Task: estimate the HSE06 result for an indium dopant on a boron site in B1 Mg3 N3 (P4/mmm) (on 1 of 8 sublattice sites).
Answer: calculated HOMO-LUMO energy gap ΔE$_{HL}$ 1.123 eV

Task: estimate the r²SCAN+D3(BJ)-ATM result for a phosphorus dopant on a sulfur site in stannite BeCu$_{2}$SnS$_{4}$ (on 1 of 16 sublattice sites).
Answer: calculated HOMO-LUMO energy gap ΔE$_{HL}$ 0.000 eV

Q: What does HSE06 give for a neutral C interstitial in TiPtSi (Pnma) (24-atom cell)?
A: The calculated HOMO-LUMO energy gap ΔE$_{HL}$ is 0.000 eV.

Task: estimate the PBEsol result for Mo substituting for Nb (next to 2 As and 4 P) in TaNb3As2P2 (P1) (1 in 9).
Answer: calculated HOMO-LUMO energy gap ΔE$_{HL}$ 0.000 eV

Task: estimate the PBEsol result for an antimony dopant on a tellurium site (site 1 of 3) in S4 Te3 Zn7 (R3m) (on 1 of 9 sublattice sites) (remark: doubtful: it relaxed to a cell whose proportions differ from the given one's by over 8%).
Answer: calculated HOMO-LUMO energy gap ΔE$_{HL}$ 0.000 eV

Task: estimate the HSE06 result for a neutral Bi interstitial in LiSrBi (Pnma) (24-atom cell).
Answer: calculated HOMO-LUMO energy gap ΔE$_{HL}$ 0.000 eV

Task: estimate the HSE06 result for a neutral antimony monovacancy (site 1 of 2) in Fr1 Rb1 Sb3 (Fmmm) (cell size N$_{atoms}$ = 30).
Answer: calculated HOMO-LUMO energy gap ΔE$_{HL}$ 0.000 eV

Task: estimate the DD-RSH-CAM result for a palladium dopant on a magnesium site in chalcopyrite MgSiAs$_{2}$ (on 1 of 16 sublattice sites).
Answer: calculated HOMO-LUMO energy gap ΔE$_{HL}$ 1.208 eV

Task: estimate the HSE06 result for a neutral In vacancy (next to 2 As and 2 Sb) in In4As3Sb (P-4m2) (32-atom cell).
Answer: calculated HOMO-LUMO energy gap ΔE$_{HL}$ 0.000 eV

Q: What does LDA give for a cadmium dopant on an indium site in Ag1 Ga1 In1 La1 (F$\bar{4}$3m) (25% Cd-doped)?
A: The calculated HOMO-LUMO energy gap ΔE$_{HL}$ is 0.000 eV.

Task: estimate the r2SCAN result for a bismuth dopant on a selenium site in Hg3 Mg1 Se4 (P$\bar{4}$3m) (on 1 of 16 sublattice sites).
Answer: calculated HOMO-LUMO energy gap ΔE$_{HL}$ 0.000 eV

Q: What does HSE06 give for a ruthenium dopant on a cadmium site in chalcopyrite CdSiP$_{2}$ (on 1 of 8 sublattice sites)?
A: The calculated HOMO-LUMO energy gap ΔE$_{HL}$ is 0.000 eV.

Q: What does HSE06 give for a phosphorus dopant on a selenium site in Mg1 Pb2 S2 Se1 (I4/mmm) (on 1 of 5 sublattice sites)?
A: The calculated HOMO-LUMO energy gap ΔE$_{HL}$ is 0.000 eV.

Task: estimate the HSE06 result for a neutral Ta vacancy in SrTa2O6 (P4/mmm) (36-atom cell).
Answer: calculated HOMO-LUMO energy gap ΔE$_{HL}$ 2.699 eV, total spin moment m$_{s}$ of the cell 1 Bohr magnetons and maximum site-projected spin moment 0.307 Bohr magnetons

Task: estimate the HSE06 result for a lead dopant on an indium site (site 1 of 5) in Ga1 In5 P4 Sb2 (Pm) (on 1 of 10 sublattice sites).
Answer: calculated HOMO-LUMO energy gap ΔE$_{HL}$ 0.000 eV

Q: What does LDA give for As10 B24 Hg1 P10 Sb5 (C2)?
A: The calculated HOMO-LUMO energy gap ΔE$_{HL}$ is 0.000 eV.